Simulation summary

[HSE06] c-silicon, H_i-Fe_i, charge +2, spin 3/2, about Cs symmetry, nucleus: Si with 4 Si at 2.35 to 2.39 Å and 1 Fe at 2.81 Å, 2.81 Å from the atom with the most spin (remark: the isotropic part lacks core polarization): ²⁹Si HFC A_xx (principal value of smallest magnitude) = -2.30 MHz, median-magnitude eigenvalue of A(²⁹Si) = -3.89 MHz, ²⁹Si HF tensor principal value A_ii (largest in magnitude) = -4.90 MHz
[HSE06] 4H-silicon carbide, H_i-Cl_C, 4H polytype, charge -1, spin 1/2, on the hexagonal site of C, about C1 symmetry, nucleus: Si with 4 C at 1.88 to 1.89 Å, 2.65 Å from the atom with the most spin (remark: the isotropic part lacks core polarization): ²⁹Si HFC A_xx (principal value of smallest magnitude) = -30.4 MHz, median-magnitude eigenvalue of A(²⁹Si) = -30.5 MHz, ²⁹Si HF tensor principal value A_ii (largest in magnitude) = -34.0 MHz
[HSE06] alpha-quartz silica in P3_221, P_Si-F_O, charge -1, spin 1/2, about C1 symmetry, nucleus: Si with 3 O at 1.67 to 1.71 Å, 1 F at 1.69 Å and 1 P at 2.47 Å, 2.47 Å from the atom with the most spin (remark: this charge is never the stable one; the isotropic part lacks core polarization): ²⁹Si HFC A_xx (principal value of smallest magnitude) = -508 MHz, median-magnitude eigenvalue of A(²⁹Si) = -508 MHz, ²⁹Si HF tensor principal value A_ii (largest in magnitude) = -586 MHz